Calculated properties

Within r2SCAN+rVV10, the reaction O-InMe2* + tBuOH → O-InMe(OtBu)* + CH4 (co-reactant's ligand exchange; following O-H* + InMe3 → O-InMe2* + CH4; the grafted In is bonded to one O and one OH of the surface) on α-cristobalite SiO2(101) slab with 4.9 single Si–OH groups per square nanometer of surface (simulation box cross-sectional area: 1.63 nm2) (remark: not checked against measurements) is found to have a reactant E_ad (negative for exothermic adsorption) of -1.08 eV, a net energy change from isolated reactants to isolated products of -1.14 eV, a reaction energy from isolated reactants to adsorbed products (before desorption) of -1.31 eV and an energy change on desorption of the product molecule (adsorbed → gas) of 0.17 eV.